Calculated properties

substitutional H on an O site in amorphous indium lanthanum oxide (In/La = 5/1), avg. over sites; HISS (remark: a learned potential made the glass; not checked against measurements); insertion energy per H into the vacancy from H₂ gas, empty charge state 0, filled charge state +1, E_F = CBM (negative means favourable) -0.15 eV; insertion energy per H into the vacancy from H₂ gas, empty charge state +2, filled charge state +1, E_F = CBM (negative means favourable) -0.61 eV